{"compound": "Pd13Sn2", "space_group": "P-1, No. 2", "method": "r2SCAN meta-GGA", "average DOS within approximately ±0.4 eV of the Fermi level [states/eV per atom]": 0.951}
{"compound": "BaRhO6I", "space_group": "P312, No. 149", "system": "neutral H interstitial, 27-atom cell, from the pure elements", "method": "r2SCAN meta-GGA", "formation energy E_f [eV]": 0.29}
{"compound": "CaHgBr2(11-20) surface", "space_group": "R-3m, No. 166", "system": "6.2 Å film", "method": "HISS", "calculated VBM–CBM gap [eV]": 4.20}
{"compound": "HfNbWC3", "space_group": "P3m1", "method": "r²SCAN+D3(BJ)", "volume per atom [Å³ per atom]": 11.2}
{"compound": "CoNiSn4(11-20) surface", "space_group": "R-3m, No. 166", "system": "4.3 Å film", "method": "r²SCAN+rVV10", "remark": "doubtful: it includes the strain energy of another functional's geometry", "E_surf [J/m²]": 1.09}
{"compound": "Y3Ag3Si2Ge", "space_group": "P31m, No. 157", "system": "Sb-on-Si substitution, 1 in 6", "method": "r2SCAN meta-GGA", "energy of substitution [eV]": -0.24}
{"compound": "SrPtAl2", "space_group": "R-3m, No. 166", "system": "neutral B interstitial, 32-atom cell", "method": "HSE06 hybrid DFT", "average DOS within approximately ±0.4 eV of the Fermi level [states/eV per atom]": 0.345}
{"compound": "NbMo2", "space_group": "Fd-3m, No. 227", "method": "r2SCAN meta-GGA", "volume per atom [Å³ per atom]": 17.1}
{"compound": "InAl2P3", "space_group": "R3, No. 146", "system": "Ge-on-Al substitution (site 1 of 2), 1 in 16", "method": "r2SCAN meta-GGA", "energy of substitution [eV]": 2.32}
{"compound": "stannite Cu2HgSiTe4", "space_group": "I-42m", "system": "Zn substituting for Hg, 1 in 5", "method": "HSE06 hybrid DFT", "calculated largest spacing between adjacent energy levels near the Fermi level [eV]": 0.964, "calculated gap between the highest occupied and lowest unoccupied levels [eV]": 0.964}
{"compound": "VW2GeSi5", "space_group": "I4mm", "system": "(110) surface, 4.5 Å film", "method": "DFT-LDA", "calculated VBM–CBM gap [eV]": 0.00}
{"compound": "ErPdAsP", "space_group": "P4/nmm, No. 129", "method": "DFT (PBEsol)", "average DOS within approximately ±0.2 eV of the Fermi level [states/eV per atom]": 1.520, "spin polarisation near the Fermi level [%]": -54.92, "largest on-site spin moment [μB]": 2.555}
{"compound": "CaZnIn", "space_group": "Pnma, No. 62", "system": "neutral Ca-site vacancy, 24-atom cell, from the pure elements", "method": "HSE06 hybrid DFT", "remark": "doubtful: it includes the strain energy of another functional's geometry", "formation energy E_f [eV]": 2.29}
{"compound": "Mg4Pd5Cu", "space_group": "P4/mmm, No. 123", "system": "Au-on-Pd substitution (next to 4 Cu, 4 Mg and 6 Pd), 1 in 20", "method": "r2SCAN meta-GGA", "a-axis lattice constant [Å]": 3.176, "length of lattice vector c [Å]": 15.06, "⟨d_NN⟩ (dopant site, 14-fold coordination) [Å]": 2.865, "relative change in volume per atom [%]": 0.514}
{"compound": "ZrNi5Al4", "space_group": "P4/mmm, No. 123", "system": "neutral Ni-site vacancy (site 3 of 3), 40-atom cell, from the pure elements", "method": "TM", "remark": "doubtful: it includes the strain energy of another functional's geometry", "formation energy E_f [eV]": 1.52}
{"compound": "CaZn4Si3", "space_group": "P4/mmm, No. 123", "method": "BEEF-vdW", "average DOS within approximately ±0.4 eV of the Fermi level [states/eV per atom]": 0.193}
{"compound": "LaPd4Sn2(001) surface", "space_group": "P4_2/mnm, No. 136", "system": "4.2 Å film", "method": "rev-vdW-DF2", "remark": "doubtful: it includes the strain energy of another functional's geometry", "E_surf [J/m²]": 1.15}
{"compound": "Ta5Ni8(10-11) surface", "space_group": "R-3m, No. 166", "system": "12.2 Å film", "method": "DFT (PBEsol)", "E_surf [J/m²]": 2.78}
{"compound": "LiFeN", "space_group": "Pmn21", "system": "(100) surface, 4.3 Å film", "method": "DFT-LDA", "remark": "doubtful: it includes the strain energy of another functional's geometry", "E_surf [J/m²]": 2.27}
{"compound": "Co2Pd", "space_group": "I4/mmm, No. 139", "system": "Cu-on-Pd substitution, 20% Cu", "method": "DFT (PBEsol)", "average DOS within approximately ±0.4 eV of the Fermi level [states/eV per atom]": 0.993, "spin polarisation near the Fermi level [%]": -59.62, "net magnetic moment of the simulation cell (spin only) [μB]": 17.9, "largest on-site spin moment [μB]": 1.690}
{"compound": "CaMgAuIn", "space_group": "C2/m, No. 12", "method": "r2SCAN meta-GGA", "a-axis lattice constant [Å]": 10.56, "unit-cell edge length b [Å]": 4.520, "length of lattice vector c [Å]": 7.974, "theoretical density [g/cm3]": 6.565, "mean NN distance [Å]": 2.835, "conventional-cell β [deg]": 91.54}
{"compound": "YScGe2", "space_group": "Pmc2_1, No. 26", "method": "r2SCAN meta-GGA", "formation energy [eV atom⁻¹]": -0.92}
{"compound": "Mg2HfZn3", "space_group": "P4/mmm", "system": "(101) surface, 12.0 Å film", "method": "DFT (PBEsol)", "work function Φ [eV]": 4.03}
{"compound": "La2Cu6P3(10-10) surface", "space_group": "P-62m, No. 189", "system": "6.2 Å film", "method": "HSE06 hybrid DFT", "calculated VBM–CBM gap [eV]": 0.00}
{"compound": "Pb2AuI7", "space_group": "P-1, No. 2", "system": "neutral Pb-site vacancy, 30-atom cell", "method": "r2SCAN meta-GGA", "calculated largest spacing between adjacent energy levels near the Fermi level [eV]": 1.194, "calculated gap between the highest occupied and lowest unoccupied levels [eV]": 0.926}
{"compound": "BaRuO3", "space_group": "P6_3mc, No. 186", "method": "PBEsol+DMFT", "calculated VBM–CBM gap [eV]": 0.00}
{"compound": "RuB", "space_group": "I41md", "system": "(100) surface, 8.5 Å film", "method": "rev-vdW-DF2", "work function Φ [eV]": 4.95}
{"compound": "Zr2AuAg", "space_group": "I4/mmm, No. 139", "system": "Cd-on-Au substitution, 1 in 8", "method": "MACE-MPA-0 (machine-learned potential)", "energy of substitution [eV]": 0.86}
{"compound": "Lu2S2Te", "space_group": "Immm, No. 71", "method": "rev-vdW-DF2", "volume per atom [Å³ per atom]": 27.6}
{"compound": "SnAu2F8", "space_group": "P-1, No. 2", "method": "r²SCAN+D3(BJ)", "remark": "doubtful", "conduction-band effective mass [m_0]": 3.65}
{"compound": "Co3Zn", "space_group": "P4/mmm, No. 123", "method": "SOGGA", "formation energy [eV atom⁻¹]": 0.01}
{"compound": "TaFe(110) surface", "space_group": "Pm-3m, No. 221", "system": "4.3 Å film", "method": "HSE06 hybrid DFT", "calculated VBM–CBM gap [eV]": 0.00}